Simulation summary

Sb at the Σ3 (111)[1-10] symmetric tilt grain boundary in bcc Mo, most stable site, one solute atom per 0.69 nm² by r²SCAN → shortest Sb-Mo distance from the solute 2.84 Å, Bader charge of the antimony solute -0.44 e, atomic volume of the Sb solute (Voronoi) 19.1 Å3